Crystal & System & Theory & Remark & avg. bond length (stretching bonds) [Å] \\
\hline
Si(100)-(2×1), with one H on each dimer atom & band of the symmetric C-H stretch of CH2 bonded to C and N (one mode per cell) at the reacting site after the step Si-H* + Hf(NEtMe)4 → Si-Hf(NEtMe)3* + HNEtMe, 1.2 nm² cell & PBEsol & the product may have lower forms & 1.121 \\
α-cristobalite SiO2(101) with 4.9 single silanols per nm² & band of the C-C stretch of CH bonded to two C (mixed with the bend of CH bonded to two C; the 2nd highest in wavenumber of 4 such; one mode per cell) at the reacting site after the step O-H* + SiPh(OMe)3 → O-SiPh(OMe)2* + MeOH, 1.6 nm² cell & rev-vdW-DF2 & the product may have lower forms & 1.399 \\
(0001)-oriented β-Si3N4 with 6.0 NH2 and 6.0 NH surface species per nm² & band of the N-H stretch of hydrogen-bonded NH2 bonded to Si (one mode per cell) at the reacting site after the step N-H* + Hf(NEtMe)4 → N-Hf(NEtMe)3* + HNEtMe, cell area 1.5 nm² & rev-vdW-DF2 & the product may have lower forms & 1.030 \\